holmium-doped ZrO₂ in the polar Pca2_1 phase, Ho on 12.5% of cation sites with compensating V_O on 3.12% of O sites, stress-free, one quasi-random Zr28Ho4O62 cell, single domain, axis 1 the long one and 3 along the polarization as counted from fluorite by r²SCAN+rVV10 (remark: a more distorted form of the stress-free polar phase is lower) => clamped-ion piezoelectric constant e33 0.55 C/m², internal-strain part of the piezoelectric constant e33 -1.62 C/m², clamped-ion elastic constant C33 413 GPa